Formula, Symmetry, System, Method, C_Q(⁷⁵As) [MHz], η, N↑ − N↓ in the atom's Voronoi cell [electrons], PAW-sphere s spin population of the atom [electrons], p-projected spin magnetization within the atom's PAW sphere [electrons]
zinc blende GaAs, F-43m, "complex formed by an O-on-As substitution and a vacancy on the Ga sublattice, charge 0, spin 1, about Cs symmetry, nucleus: As with 4 Ga at 2.45 to 2.49 Å, 6.77 Å from the atom with the most spin, mean of 2 alike", DFT-HSE06, 18.6, 0.18, 0.030, 0.001, 0.016